Simulation summary

compound	system	theory	remark	pre-exponential factor including the ZPE term at 900 °C (log10 of the value in s⁻¹)
OSG network (SiCOH) of composition Si27C18O45H54 with 1.5 silicon atoms per CH3 group	reaction Si-O + H2O → Si-OH + H-O of one molecule with one Si-O bond, at one 1.62 Å bond picked as typical, with the attacked Si bonded to 3 O and 1 C, and the leaving O to 2 Si at an angle of 150° to the bond	transition-state theory on r2SCAN+rVV10	not checked against measurements; the glass is a bond-switching model; rough, as the saddle's unstable mode wasn't resolved; no tunnelling or back reaction	12.0